orthorhombic CoNiSi$_{2}$ (cobalt nickel silicide) in Pmc2$_{1}$, (110) face, 8.2 Å thin film by DFT-PBE -> work function 4.46 eV
monoclinic TiPtSe$_{2}$Te$_{2}$ in Pm, ultrathin sheet, 1 layer thick by r2SCAN+rVV10 (remark: doubtful) -> work function 4.39 eV
ThAl2 in P6/mmm, (11-20) surface, 8.8 Å film by DFT-PBEsol -> work function 4.13 eV
Cr$_{2}$Al intermetallic, thin (110)-oriented layer, thickness ≈ 8 Å, Tl substituted for the outermost Al by DFT-PBEsol -> work function 4.65 eV
D023 zirconium trialuminide(100) surface in I4/mmm, 6.0 Å thin film by DFT-PBEsol -> work function 4.35 eV [experiment: ZrAl3 (phase not stated): work function = 3.31 eV (1400 K, approximate)]
trigonal Au$_{2}$Cu intermetallic in P$\bar{3}$m1, (0001) face, 13.4 Å thin film by DFT (r2SCAN) -> work function 4.80 eV
hafnium(IV) selenide, point defect P$_{Se}$ in a sheet, biaxial strain ε$_{∥}$ = -0.8%, P doping level 12.5% by r2SCAN+rVV10 (remark: doubtful) -> work function 6.16 eV
Ta4SeS in P4mm, sheet, 2 layers by DFT-PBE (remark: doubtful) -> work function 3.65 eV
HfWO4 in Cmmm, (010) surface, 14.0 Å film by DFT (r2SCAN) -> work function 3.61 eV
monoclinic HfSnSe$_{2}$Te$_{2}$ in Pm, ultrathin sheet, 1 layer thick by optB88-vdW (remark: doubtful) -> work function 5.29 eV
Co2CrSi in Fm-3m, (110) surface, 8.0 Å film by DFT-PBE -> work function 4.73 eV
tetragonal Hf$_{2}$Ag intermetallic in I4/mmm, (100) face, 6.4 Å thin film by DFT-PBE -> work function 3.54 eV
orthorhombic iron tetraboride(010) surface in Pnnm, 7.9 Å thin film by r2SCAN+rVV10 (remark: doubtful) -> work function 5.89 eV
orthorhombic TiGeSi(110) surface in F222, 6.4 Å thin film by DFT-PBE -> work function 4.58 eV
hexagonal CoAgCu$_{2}$ intermetallic in P$\bar{6}$m2, (11$\bar{2}$0) face, 3.9 Å thin film by DFT-PBEsol -> work function 4.53 eV
rhombohedral nickel monotelluride in R$\bar{3}$m, ultrathin sheet, 1 layer thick by DFT (r2SCAN) -> work function 4.77 eV
Mo in Im-3m, (001) surface, 7.8 Å film by DFT (LDA) -> work function 4.37 eV [experiment: work function = 4.4 eV (single crystal, (001) face)]
hexagonal HfSn$_{2}$ intermetallic in P6$_{2}$22, (0001) face, 7.6 Å thin film by DFT (r2SCAN) -> work function 4.03 eV
cubic indium(II) telluride(110) surface in Fm$\bar{3}$m, 8.7 Å thin film by DFT (LDA) -> work function 4.53 eV
tetragonal Co$_{2}$NiSi$_{6}$ (cobalt nickel silicide) in I4/mmm, (100) face, 7.5 Å thin film by DFT-PBE -> work function 5.09 eV
monoclinic FeMoSi$_{2}$ (iron molybdenum silicide) in P2$_{1}$, (100) face, 13.9 Å thin film by r2SCAN+rVV10 (remark: doubtful) -> work function 3.94 eV
Zr2CSn MAX phase in P63/mmc, (11-20) surface, 5.0 Å film by DFT (r2SCAN) -> work function 3.24 eV
tetragonal ordered FeS$_{0.5}$Se$_{0.5}$ in P4mm, ultrathin sheet, 1 layer thick by DFT (LDA) (remark: doubtful) -> work function 5.04 eV
W2MoSi6 in C2/m, (100) surface, 11.7 Å film by r2SCAN+SOC -> work function 4.54 eV
monoclinic ordered Zr$_{0.6}$Ti$_{0.4}$N(100) surface in C2/m, 3.5 Å thin film by DFT-PBEsol -> work function 3.34 eV
ReCoB (rhenium cobalt boride), thin (100)-oriented layer, thickness ≈ 8 Å, Au substituted for the outermost Co by DFT-PBE -> work function 5.27 eV
orthorhombic TiVO$_{4}$ (titanium vanadium oxide) in Cmmm, (100) face, 13.0 Å thin film by AM05 -> work function 5.55 eV
NiCu2 in Immm, (100) surface, 5.0 Å film by DFT (r2SCAN) -> work function 4.51 eV
orthorhombic Co$_{2}$CSe(100) surface in Pmn2$_{1}$, 5.6 Å thin film by PW91 -> work function 5.06 eV
orthorhombic MnFeCo intermetallic in Fmm2, (100) face, 4.1 Å thin film by DFT-PBEsol -> work function 4.06 eV
tetragonal MnNiAgGa intermetallic in P4mm, (110) face, 8.1 Å thin film by DFT-PBE -> work function 4.36 eV
PtPdGe2 in Pmn21, (010) surface, 17.4 Å film by DFT-PBE -> work function 4.63 eV